Calculated properties

[harmonic transition-state theory on RPBE//rev-vdW-DF2] H elimination from adsorbed cyclo[CH2CH2CH2CH2CH2] to cyclo[CH2CH2CH2CH2CH]* and H* on the C54-TiSi2(131) surface terminated by both Si and Ti (axes a < b < c): log10 of the backward rate constant in s⁻¹ (300 °C, per site at unit coverages) = 10.2, log10 of the reaction probability per collision from the gas (300 °C) = -12.8
[harmonic transition-state theory on rev-vdW-DF2] the reaction Ir(cod)(Cp)* + O* → Ir(cod)* + cyclo[CH(O)CHCHCHCH]* on Ir(211), cod: 1,5-cyclooctadiene (remark: this method missed its lab check on barriers; the saddle is only one stage's, and another may be higher; the barrier may be far too high, as the path may not begin at the reactant's lowest pose; DFT didn't follow the whole path): log10 of the backward rate constant in s⁻¹ (300 °C, per site at unit coverages) = -20.3